Calculated properties

1. dissociation of RuBr4 into RuBr3 and Br in the gas phase: CCSD(T)//ωB97X-D3(BJ) (remark: not checked against measurements) D_0 2.03 eV
2. gas-phase dissociation SiH2Ph → SiH2 + Ph: B2GP-PLYP-D3(BJ)//ωB97X-D3(BJ) (remark: not checked against measurements) D_0 3.34 eV
3. splitting of AsH(g) into atomic arsenic and atomic hydrogen: B2GP-PLYP-D3(BJ)//ωB97X-D3(BJ) (remark: not checked against measurements) D_0 2.68 eV
4. the gas-phase dissociation Ti(NEtMe)3 → Ti(NEtMe)2 + NEtMe: r²SCAN-D4//ωB97X-D3(BJ) (remark: not checked against measurements) D_0 3.33 eV
5. gas-phase dissociation iPrOH → OiPr + H, parent molecule: isopropanol: PBE0-D3(BJ)//ωB97X-D3(BJ) (remark: not checked against measurements) D_0 4.27 eV
6. gas-phase dissociation Si(nPr)Cl → Si(nPr) + Cl: ωB97M-V//ωB97X-D3(BJ) (remark: not checked against measurements) D_0 4.63 eV
7. gas-phase dissociation GaMe3(OMe2) → GaMe2(OMe2) + CH3: r²SCAN-D4//ωB97X-D3(BJ) (remark: not checked against measurements) D_0 3.06 eV
8. dissociation of MnH2 into MnH and H in the gas phase: PBE0-D3(BJ)//ωB97X-D3(BJ) (remark: not checked against measurements; a ground state's spin is unsure) D_0 2.87 eV
9. reaction InCl2(AsH3)(g) → InCl2(g) + AsH3(g): CCSD(T)//ωB97X-D3(BJ) (remark: not checked against measurements) D_0 0.33 eV
10. dissociation of SiF3I into SiF2I and F in the gas phase: PBE0-D3(BJ)//ωB97X-D3(BJ) (remark: not checked against measurements) D_0 6.45 eV
11. the gas-phase dissociation nHexNH2 → CH3CH2CH2CH2CH2 + CH2NH2, parent molecule: hexylamine: ωB97M-V//ωB97X-D3(BJ) (remark: not checked against measurements) D_0 3.44 eV
12. gas-phase dissociation MoCpBr2 → MoCpBr + Br: r²SCAN-D4//ωB97X-D3(BJ) (remark: not checked against measurements) D_0 3.52 eV
13. gas-phase dissociation Ga(SMe)3 → Ga(SMe)2 + SMe: ωB97M-V//ωB97X-D3(BJ) (remark: not checked against measurements) D_0 3.33 eV
14. gas-phase dissociation AlH2(NMe2) → AlH2 + NMe2: ωB97M-V//ωB97X-D3(BJ) (remark: not checked against measurements) D_0 4.12 eV
15. gas-phase dissociation CoCl2(NHMe2) → CoCl2 + HNMe2: B2GP-PLYP-D3(BJ)//ωB97X-D3(BJ) (remark: not checked against measurements) D_0 1.35 eV
16. dissociation of GaOF into GaF and O in the gas phase: ωB97M-V//ωB97X-D3(BJ) (remark: not checked against measurements) D_0 2.63 eV
17. gas-phase dissociation B(OEt) → B + OEt: PBE0-D3(BJ)//ωB97X-D3(BJ) (remark: not checked against measurements; a structure keeps a stray imaginary mode) D_0 6.09 eV
18. dissociation of ZrH2F into ZrHF and H in the gas phase: B2GP-PLYP-D3(BJ)//ωB97X-D3(BJ) (remark: not checked against measurements) D_0 3.11 eV
19. dissociation of OsOCl2 into OsOCl and Cl in the gas phase: B2GP-PLYP-D3(BJ)//ωB97X-D3(BJ) (remark: not checked against measurements; includes a large, rough spin-orbit shift) D_0 3.79 eV
20. reaction SiCl2(OH)2(g) → SiCl2(OH)(g) + OH(g): r²SCAN-D4//ωB97X-D3(BJ) (remark: not checked against measurements) D_0 5.41 eV
21. reaction Si(CF3)F2(g) → SiF2(g) + CF3(g): CCSD(T)//ωB97X-D3(BJ) (remark: not checked against measurements) D_0 1.40 eV
22. gas-phase dissociation GaMe(hfac) → GaMe + hfac, hfac: hexafluoroacetylacetonato: B2GP-PLYP-D3(BJ)//ωB97X-D3(BJ) (remark: not checked against measurements) D_0 3.52 eV
23. gas-phase dissociation Sb(OEt) → Sb + OEt: CCSD(T)//ωB97X-D3(BJ) (remark: not checked against measurements; a structure keeps a stray imaginary mode) D_0 2.45 eV
24. bond scission in a free Ga(NH2) molecule yielding Ga and NH2: PBE0-D3(BJ)//ωB97X-D3(BJ) (remark: not checked against measurements) D_0 3.58 eV